formula; space group; system; method; remark; result
triclinic InSeO3F; P-1, triclinic; -; MS-B86bl; doubtful: it includes the strain energy of another functional's geometry; formation energy -1.3 eV/atom
monoclinic Rb2CaZn2S4; C2/m, monoclinic; -; GGA-PBEsol; -; mean electron effective mass 0.27 m_e
rhombohedral Mg4Zn3O7; R-3m, rhombohedral; at 8 GPa; r²SCAN; -; change in volume -4.009 %
SrMoF6; R-3m; -; rev-vdW-DF2; -; net magnetic moment 0.2 μB/atom
rhombohedral Ag4Pt; R-3m, rhombohedral; -; BEEF-vdW; -; theoretical band gap 0.0 eV
Co5Ge; P-3m1; at 2.5 GPa; HSE; -; volume 12 Å³/atom
trigonal BaPb2Te3; P-3m1, trigonal; -; vdW-DF2; -; formation energy -1.0 eV/atom
monoclinic Ba3In2Ge4; C2/m, monoclinic; -; GGA-PBEsol; -; density of states within about 0.2 eV of the Fermi level 0.148 states/eV per atom
cubic TaInF3; Pm-3m, cubic; -; GGA-PBEsol; doubtful: a missing or small moment may come from starting with too little spin, or none; density of states within about 0.4 eV of the Fermi level 1.023 states/eV per atom
Pb3GeS4; Pmn21; -; HSE; -; "density 6.502 g/cm³; mean distance to the nearest neighbour 2.640 Å; lattice constant a 11.72 Å; lattice constant b 6.029 Å; lattice constant c 5.944 Å; mean distance from the Ge site to its 6 nearest neighbours 2.962 Å"
NiAs-type scandium monotelluride; -; -2.4% [11-20] uniaxial strain; MS2; doubtful; energy relative to the unstrained cell 3.303 meV/atom
tetragonal NaLi2MoO4; P-42_1m, tetragonal; -; DFT-LDA; -; "density of states within about 0.4 eV of the Fermi level 0.295 states/eV per atom; spin polarisation near the Fermi level 12.38 %; largest spin moment on one atom 0.337 μB"